DFT results

AlBNSb in R3m by DFT-PBEsol -> softest optical mode frequency at q = 0 (negative if unstable) 80.92 cm^-1
In2AsSb in P-4m2 by DFT-PBE -> softest optical mode frequency at q = 0 (negative if unstable) 42.74 cm^-1
w-BN in P6_3mc, (10-10) in-plane biaxial strain of -2% by DFT-PBEsol -> softest optical mode frequency at q = 0 (negative if unstable) 468.3 cm^-1
Sn7MgO8 in I4mm by MACE-MPA-0+D3(BJ) (machine-learned potential) -> softest optical mode frequency at q = 0 (negative if unstable) 27.67 cm^-1
Ga2CS in R3m, +2% uniaxial deformation along [0001] by PET-OMat-S (machine-learned potential) -> softest optical mode frequency at q = 0 (negative if unstable) 96.33 cm^-1
HgCl in I4_1/amd by DFT-PBE (remark: doubtful: it relaxed to a cell whose proportions differ from the given one's by over 8%) -> softest optical mode frequency at q = 0 (negative if unstable) -229.2 cm^-1
TiN, +1% uniaxial deformation along [001] by SevenNet-l3i5 (machine-learned potential) -> softest optical mode frequency at q = 0 (negative if unstable) 457.6 cm^-1
CdCl2-type NiCl2, (0001) in-plane biaxial strain of +2% by r2SCAN+rVV10 -> softest optical mode frequency at q = 0 (negative if unstable) 173.2 cm^-1
ZrMoS4 in P-6m2, -0.8% biaxial strain in the (0001) plane by GFN1-xTB (tight binding) (remark: doubtful: it relaxed to a cell whose proportions differ from the given one's by over 8%) -> softest optical mode frequency at q = 0 (negative if unstable) 23.98 cm^-1
OsRh3B8 in Amm2 by SevenNet-l3i5 (machine-learned potential) -> softest optical mode frequency at q = 0 (negative if unstable) 134.7 cm^-1
CuIn in P4/mmm by PET-MAD-S 1.6 (machine-learned potential) -> softest optical mode frequency at q = 0 (negative if unstable) 105.5 cm^-1
SnSi9 in I-4m2, -0.5% uniaxial deformation along [001] by DFT-PBEsol -> softest optical mode frequency at q = 0 (negative if unstable) 67.65 cm^-1
In2SeS, nanosheet, biaxial strain ε∥ = +2.4% by DFT-PBE -> softest optical mode frequency at q = 0 (negative if unstable) 39.63 cm^-1
NbW3Se8 in Pmm2 by GFN1-xTB (tight binding) -> softest optical mode frequency at q = 0 (negative if unstable) 20.47 cm^-1
cubic ZrPbO3 in Pm-3m by PET-OMat-S (machine-learned potential) -> softest optical mode frequency at q = 0 (negative if unstable) -128.4 cm^-1
TiSr2GeO6 in Fm-3m by DFT-PBEsol -> softest optical mode frequency at q = 0 (negative if unstable) 44.05 cm^-1, ε∞ (isotropic average) 5.148